## Ca3V2O8 [R-3m]
r2SCAN results
mean atoms-in-molecules (AIM) basin volume for Ca: 12.1 Å3
mean atoms-in-molecules (AIM) basin volume for V: 7.1 Å3
mean atoms-in-molecules (AIM) basin volume for O: 14.4 Å3